Calculated properties

PBE0-D3(BJ)/SMD//B3LYP-D4 predicts that Si–C acid hydrolysis by H3O⁺(aq) in SiC or SiCO modeled as a SiF3-CH2Si(OH)3 cluster (3 extra explicit H2O, [etchant] = 1 M, associative pathway) (remark: this method missed its lab check; probably too high, as the hydronium must stay beside the bond) has an activation free energy at 25 °C (largest rise from the reactants or any earlier minimum) of 177.4 kJ mol⁻¹ and a log10 k (Eyring, per bond, k in s⁻¹, 25 °C, 1 M etchant) of -18.3.
LC-ωPBE-D3(BJ)/SMD//B3LYP-D4 predicts that HF2⁻-induced rupture of the Si–C bond of SiF3-CH2Si(OH)3 (a molecular model of SiC or SiCO) in aqueous media (3 extra explicit H2O, [etchant] = 1 M, associative pathway) (remark: this method missed its lab check) has an activation free energy at 25 °C (largest rise from the reactants or any earlier minimum) of 111.0 kJ mol⁻¹ and a log10 k (Eyring, per bond, k in s⁻¹, 25 °C, 1 M etchant) of -6.7.
PBE0-D3(BJ)/SMD//B3LYP-D4 predicts that the aqueous cleavage of the B-N bond of B(OH)2-NHBH2 (a cluster model of boron nitride) by water (pure water, 3 explicit water molecules added, associative alternative to the lowest pathway identified) (remark: this method missed its lab check; a structure keeps a stray imaginary mode) has an activation free energy at 25 °C (largest rise from the reactants or any earlier minimum) of 99.0 kJ mol⁻¹.
DLPNO-CCSD(T)/CBS//B3LYP-D4 plus ωB97M-V/SMD solvation gives the aqueous oxidation of the Si-Si bond of Si(OH)3-SiH2F (a cluster model of silicon) by H2O2 (3 further explicit waters, etchant at 1 mol/L, multistep oxidation) (remark: this method missed its lab check) an activation free energy at 25 °C (largest rise from the reactants or any earlier minimum) of 74.8 kJ mol⁻¹ and a log10 k (Eyring, per bond, k in s⁻¹, 25 °C, 1 M etchant) of -0.3.
ωB97M-V/C-PCM//B3LYP-D4 gives the aqueous cleavage of the Si-N bond of Si(NH2)F2-NHSiH3 (a cluster model of silicon nitride) by two HF (3 further explicit waters, etchant at 1 mol/L, its parts already together, associative path) (remark: this method missed its lab check; probably overstates the barrier, as another protonated group would leave first; rough, as its top isn't a saddle; ωB97M-V's Si-N barriers are far below those from measured etch rates) an activation free energy at 25 °C (largest rise from the reactants or any earlier minimum) of 49.7 kJ mol⁻¹ and a common logarithm of the transition-state theory (TST) rate per bond per second with 1 molar pre-associated etchant at 25 °C of 4.1.
ωB97M-V/SMD//B3LYP-D4 gives the aqueous cleavage of the Ge-Ge bond of GeH2(GeH3)-GeH3 (a cluster model of germanium) by F⁻ (no further explicit waters, etchant at 1 mol/L, direct path with no adduct) (remark: this method missed its lab check; rough, as its top isn't a saddle; with so few waters the barrier may be far off; ωB97M-V's barriers for Ge and SiGe are far above those from measured etch rates) an activation free energy at 25 °C (largest rise from the reactants or any earlier minimum) of 59.2 kJ mol⁻¹, a log10 k (Eyring, per bond, k in s⁻¹, 25 °C, 1 M etchant) of 2.4 and an Eyring log(k2/M⁻¹ s⁻¹) per bond at 25 °C and infinite dilution of 2.4.
r2SCAN-D4/SMD//B3LYP-D4 gives the cleavage of the Si–Si bond in the Si cluster model Si(SiH3)F2-SiH3 by aqueous F⁻ (2 extra explicit H2O, [etchant] = 1 M, associative pathway) (remark: this method missed its lab check) an activation free energy at 25 °C (largest rise from the reactants or any earlier minimum) of 59.0 kJ mol⁻¹ and a log10 k (Eyring, per bond, k in s⁻¹, 25 °C, 1 M etchant) of 2.5.
ωB97M-V/C-PCM//B3LYP-D4 gives the reaction in water in which H2O2, acting with NH3, oxidizes the Ge–Si bond of GeH3-SiH3 (a molecular model of SiGe) (3 additional explicit water molecules, 1 M preassociated etchant, stepwise oxidation) (remark: this method missed its lab check; ωB97M-V's barriers for Ge and SiGe are far above those from measured etch rates) an activation free energy at 25 °C (largest rise from the reactants or any earlier minimum) of 83.9 kJ mol⁻¹ and a common logarithm of the transition-state theory (TST) rate per bond per second with 1 molar pre-associated etchant at 25 °C of -1.9.
r2SCAN-D4/SMD//B3LYP-D4 gives OH⁻-induced Si–N bond scission at the SiF2-NH unit of the silicon nitride model ring SiF2NH(SiH2NH) in water (3 extra explicit H2O, [etchant] = 1 M, associative pathway) (remark: this method missed its lab check; ωB97M-V's Si-N barriers are far below those from measured etch rates) an activation free energy at 25 °C (largest rise from the reactants or any earlier minimum) of 33.3 kJ mol⁻¹ and a log10 k (Eyring, per bond, k in s⁻¹, 25 °C, 1 M etchant) of 7.0.
r2SCAN-D4/SMD//B3LYP-D4 gives the aqueous-phase Ge–Ge cleavage reaction of GeH2(GeH3)-GeH3 (a cluster model for Ge) with HF (1 M etchant, +2 explicit H2O, direct reaction, no adduct formed) (remark: this method missed its lab check; ωB97M-V's barriers for Ge and SiGe are far above those from measured etch rates) an activation free energy at 25 °C (largest rise from the reactants or any earlier minimum) of 164.3 kJ mol⁻¹ and a log10 k (Eyring, per bond, k in s⁻¹, 25 °C, 1 M etchant) of -16.0.
ωB97M-V/SMD//B3LYP-D4 predicts that the reaction in water in which H2O2, acting with NH3, oxidizes the Ge–Si bond of Ge(SiH3)2(OH)-SiH3 (a molecular model of SiGe) (3 additional explicit waters, 1 M preassociated etchant, alternative (not the lowest) path, multistep oxidation) (remark: this method missed its lab check; the vibrations don't confirm a saddle; ωB97M-V's barriers for Ge and SiGe are far above those from measured etch rates) has an activation free energy at 25 °C (largest rise from the reactants or any earlier minimum) of 60.2 kJ mol⁻¹.
ωB97M-V/SMD//B3LYP-D4 gives the aqueous cleavage of the Si-O bond of Si(OH)3-OAs(OH)2 (a cluster model of arsenic-doped oxide) by HF with HCl (3 further explicit waters, etchant at 1 mol/L, its parts already together, associative path) (remark: this method missed its lab check) an activation free energy at 25 °C (largest rise from the reactants or any earlier minimum) of 42.8 kJ mol⁻¹ and a common logarithm of the transition-state theory (TST) rate per bond per second with 1 molar pre-associated etchant at 25 °C of 5.3.
r2SCAN-D4/SMD//B3LYP-D4 predicts that the aqueous cleavage of the Ti-N bond of Ti(NH2)3-NHTi(NH2)3 (a cluster model of a nitrogen-rich nitride of Ti) by HF2⁻ (extra explicit H2O: 3, etchant: 1 mol/L, path: alternative to lowest found, mechanism: metal binds incoming group first) (remark: this method missed its lab check; the metal has fewer neighbors than in many solids, so may react far more easily than its film; the metal may hold too few waters; ωB97M-V's barriers on metals are below measured ones; forms with a further bridge, which can be much lower, were left out) has an activation free energy at 25 °C (largest rise from the reactants or any earlier minimum) of 44.0 kJ mol⁻¹.
PBE0-D3(BJ)/SMD//B3LYP-D4 predicts that Sn-O bond breaking by F⁻(aq) in SnO2 modeled as a SnF3-OSn(OH)3 cluster (pathway with the entering group first bound to the metal, at 1 M etchant with 3 more explicit waters) (remark: this method missed its lab check; rough, as its top isn't a saddle; the metal has fewer neighbors than in many solids, so may react far more easily than its film; the metal may hold too few waters; ωB97M-V's barriers on metals are below measured ones; forms with a further bridge, which can be much lower, were left out) has an activation free energy at 25 °C (largest rise from the reactants or any earlier minimum) of 75.9 kJ mol⁻¹ and a log10 k (Eyring, per bond, k in s⁻¹, 25 °C, 1 M etchant) of -0.5.
PBE0-D3(BJ)/SMD//B3LYP-D4 predicts that Si–O bond cleavage in SiH2(GeH3)-OH (a cluster model of SiGe) by HF together with H3O⁺ in aqueous solution (microsolvated by 3 additional H2O, c(preassociated etchant) = 1 mol/L, associative path) (remark: this method missed its lab check) has an activation free energy at 25 °C (largest rise from the reactants or any earlier minimum) of 46.9 kJ mol⁻¹ and a common logarithm of the transition-state theory (TST) rate per bond per second with 1 molar pre-associated etchant at 25 °C of 4.6.
ωB97M-V/C-PCM//B3LYP-D4 gives the Si-Si bond of Si(OH)F-Si on an edge of an H-terminated ten-atom silicon cluster (a (100) surface model), oxidized by H2O2 in the presence of HF in water (3 additional explicit waters, 1 M preassociated etchant, alternative (not the lowest) path, multistep oxidation) (remark: this method missed its lab check) an activation free energy at 25 °C (largest rise from the reactants or any earlier minimum) of 79.0 kJ mol⁻¹.